Computed values

According to PET-MAD-S 1.6 (machine-learned potential), NiS6Ti3 [R-3] (+1.6% biaxial strain parallel to (0001), zero out-of-plane strain) has an energy relative to the unstrained structure of 5.288 meV atom⁻¹ and a mean in-plane stress σ_∥ (positive = tensile) of 3.018 GPa.